DFT results

We ran DFT (PBE) on half-Heusler TaFeSb and found that its elastic stiffness coefficient c44 is 75.74 GPa, its ν (Hill average) is 0.283, its longitudinal sound velocity v_l (polycrystalline) is 5.104 km/s, its polycrystalline transverse sound velocity is 2.810 km/s and its Debye temperature (elastic) is 358.4 K.